1. orthorhombic CoNiGe₂ in #31: DFT-r2SCAN density of states within about 0.2 eV of the Fermi level 0.320 states/eV per atom
2. Cu₈Al, (100)-cut slab, film thickness ~8 Å, {110}-oriented with respect to the parent cubic axes, Ag in place of the outermost Cu: DFT-r2SCAN (remark: doubtful) density of states within about 0.2 eV of the Fermi level 0.295 states/eV per atom
3. (110)-oriented tetragonal TaCuZn₂ surface in #123, 7.9 Å thick film: MS1 density of states within about 0.2 eV of the Fermi level 0.442 states/eV per atom
4. (010)-oriented orthorhombic CaLaNiCu surface in #38, 3.9 Å thick film: vdW-DF-cx (remark: doubtful) density of states within about 0.2 eV of the Fermi level 0.767 states/eV per atom
5. cubic MnFeNiGa in #216: DFT-PBEsol density of states within about 0.2 eV of the Fermi level 0.619 states/eV per atom, mean Fermi velocity 1.628 10⁵ m/s, spin polarisation near the Fermi level 83.78 %, shear modulus (Hill average) 87.66 GPa, Young's modulus (Hill average) 230.8 GPa, elastic constant C11 262.2 GPa
6. (101)-oriented tetragonal Y₃ScAg₂ surface in #123, 10.2 Å thick film: DFT-r2SCAN density of states within about 0.2 eV of the Fermi level 1.064 states/eV per atom
7. Ti3Sn2N5 in C2/m, (100) surface, 5.0 Å film: DFT-r2SCAN density of states within about 0.2 eV of the Fermi level 0.195 states/eV per atom
8. (001)-oriented monoclinic Ba₈Au₂P surface in #12, 14.8 Å thick film: DFT-PBEsol density of states within about 0.2 eV of the Fermi level 1.172 states/eV per atom
9. (101)-oriented tetragonal Ti₃Mo₂Zn surface in #123, 12.0 Å thick film: DFT-r2SCAN (remark: doubtful: the average over energy may be far from the value at the Fermi level itself, and can even change the other way) density of states within about 0.2 eV of the Fermi level 1.023 states/eV per atom
10. TiCuAl in P-6m2, (11-20) surface, 4.2 Å film: DFT-HSE06 density of states within about 0.2 eV of the Fermi level 0.714 states/eV per atom
11. (10-10)-oriented trigonal TaWCo₄ surface in #164, 8.1 Å thick film: EV93 density of states within about 0.2 eV of the Fermi level 1.386 states/eV per atom
12. V5Mo4 in I4/mmm, (110) surface, 12.9 Å film: DFT-HSE06 density of states within about 0.2 eV of the Fermi level 0.738 states/eV per atom
13. (10-10)-oriented hexagonal Ca₃CuIn₃Si₂ surface in #189, 12.5 Å thick film: DFT (LDA) density of states within about 0.2 eV of the Fermi level 0.338 states/eV per atom
14. (10-10)-oriented rhombohedral Y₄PdAg₂Ga surface in #166, 4.3 Å thick film: r²SCAN+D3(BJ)+SOC density of states within about 0.2 eV of the Fermi level 1.000 states/eV per atom
15. (101)-oriented tetragonal Ti₅TaIn₄ surface in #123, 11.7 Å thick film: HISS density of states within about 0.2 eV of the Fermi level 0.526 states/eV per atom
16. monoclinic Y₃Ag₂Si₄ in #12: DFT (LDA) density of states within about 0.2 eV of the Fermi level 0.342 states/eV per atom
17. (001)-oriented tetragonal TaPd₂ surface in #139, 16.7 Å thick film: DFT (LDA) density of states within about 0.2 eV of the Fermi level 0.656 states/eV per atom
18. orthorhombic RuCo₄Ni in #38: vdW-DF2 density of states within about 0.2 eV of the Fermi level 1.259 states/eV per atom, spin polarisation near the Fermi level -17.51 %, largest spin moment on one atom 1.641 μB
19. Rh2Pd3 in R-3m: HSE03 density of states within about 0.2 eV of the Fermi level 1.232 states/eV per atom
20. TiS in P63/mmc, (11-20) surface, 8.0 Å film: DFT-HSE06 density of states within about 0.2 eV of the Fermi level 0.370 states/eV per atom
21. (100)-oriented tetragonal IrPdZnSn surface in #119, 6.2 Å thick film: DFT-HSE06 density of states within about 0.2 eV of the Fermi level 0.337 states/eV per atom
22. tetragonal Ta₂Ru in #139: DFT-r2SCAN density of states within about 0.2 eV of the Fermi level 0.869 states/eV per atom, mean Fermi velocity 3.849 10⁵ m/s
23. (10-10)-oriented trigonal Mg₄Pd₂Ag₃ surface in #164, 11.7 Å thick film: DFT-PBEsol density of states within about 0.2 eV of the Fermi level 0.392 states/eV per atom
24. Ta4C2SbAs in P-6m2: HSE12s density of states within about 0.2 eV of the Fermi level 0.374 states/eV per atom